Computed values

- Ca2O8Sn3 (C2/m): r2SCAN+rVV10 net magnetization 0.00 μB/atom
- AgFeO7V2 (P-1): DFT (r2SCAN) net magnetization 0.00 μB/atom
- alpha-cadmium chromate: r2SCAN+rVV10 net magnetization 0.00 μB/atom
- AgBa6Pt (P-31c): DFT (r2SCAN) net magnetization 0.06 μB/atom
- KPb (I41/acd): DFT (r2SCAN) net magnetization 0.00 μB/atom
- AuGaO2 (P63/mmc): DFT (r2SCAN) net magnetization 0.00 μB/atom
- Cr2LiMo3O12 (P-1): r2SCAN+U net magnetization 0.00 μB/atom
- cubic Laves phase Be2Ta: r2SCAN+rVV10 net magnetization 0.00 μB/atom
- O8Se2VY (P21/c): hybrid DFT (HSE06) net magnetization 0.00 μB/atom
- AgCr3O8 (C2/m): r2SCAN+U+rVV10 net magnetization 0.00 μB/atom
- Al4CoGe2Nd2 (I4/mmm): DFT (r2SCAN) (remark: 4f moments left out) net magnetization 0.00 μB/atom
- SSc2Se2 (C2/m): hybrid DFT (HSE06) net magnetization 0.00 μB/atom
- Cu2ZnSiTe2S2 (C2): hybrid DFT (HSE06) net magnetization 0.00 μB/atom
- InNi3Se2Sn (R-3m): DFT (PBEsol) net magnetization 0.00 μB/atom
- Co4Fe3Ge (P4/mmm): DFT (r2SCAN) net magnetization 1.97 μB/atom
- Ba2O10W3 (C2/m): r2SCANh net magnetization 0.00 μB/atom
- AuClS (P21/c): rev-vdW-DF2 net magnetization 0.00 μB/atom
- LaO6Y3 (Ia-3): hybrid DFT (HSE06) net magnetization 0.00 μB/atom
- Ba2CuPt (R3m): optB86b-vdW net magnetization 0.00 μB/atom
- MgPd6Tl (I4mm): DFT (r2SCAN) net magnetization 0.00 μB/atom
- BiGeIn (Pnma): r2SCAN+rVV10 net magnetization 0.00 μB/atom
- mullite-type Bi2Fe4O9: DFT (r2SCAN) net magnetization 0.00 μB/atom
- Fe2Sc3Si3 (Cmcm): DFT (PBEsol) net magnetization 0.00 μB/atom
- AgGaY (C2/m): DFT (r2SCAN) net magnetization 0.00 μB/atom